* Σ5 twist (100) grain boundary in Cu with S in hole 1 and S for its tight atom: PET-MAD (a learned potential, grain ang: 16, relaxed ang: 12) segregation energy normalised per defect -0.248 eV, interfacial energy of the grain boundary 0.578 J m⁻², GB excess volume 1.02 Å
* (10-15) grain boundary in Ru with C in hole 1 and O in hole 2 and C for its tight atom: r2SCAN (on a learned potential's structure, mesh ang: 32) segregation energy normalised per defect -1.41 eV, interfacial energy of the grain boundary -0.0935 J m⁻²